Computed values

According to r2SCAN+rVV10, C₁₀H₁₀BrF₆N₂P in #14 has an E_f of -0.70 eV/atom.